Simulation summary

NbO2I [Pnma, No. 62] was studied in r2SCAN+rVV10, where its band gap pressure coefficient equals -60.4 meV/GPa, its theoretical hydrostatic deformation potential of the gap (dE_g/dlnV) equals 2.10 eV and its bulk modulus (K) equals 34.8 GPa.

Ruddlesden–Popper K2La2Ti3O10 was studied in DFT (r2SCAN), where its band gap pressure coefficient equals 2.8 meV/GPa, its theoretical hydrostatic deformation potential of the gap (dE_g/dlnV) equals -0.32 eV, its theoretical volume deformation potential of the minimum direct band gap equals 0.20 eV and its bulk modulus (K) equals 112 GPa.

Within DFT (r2SCAN), Rb2NbF6 [P-3m1, No. 164] is found to have a band gap pressure coefficient of -8.4 meV/GPa, a theoretical hydrostatic deformation potential of the gap (dE_g/dlnV) of 0.25 eV, a theoretical volume deformation potential of the minimum direct band gap of 0.10 eV, a logarithmic volume derivative of the magnetic moment of 0.04 and a bulk modulus (K) of 30.1 GPa.

RbTaV2O8 [Pnma, No. 62] was studied in DFT (r2SCAN), where its band gap pressure coefficient equals 28.6 meV/GPa, its theoretical hydrostatic deformation potential of the gap (dE_g/dlnV) equals -0.74 eV, its theoretical volume deformation potential of the minimum direct band gap equals -0.75 eV and its bulk modulus (K) equals 26.0 GPa.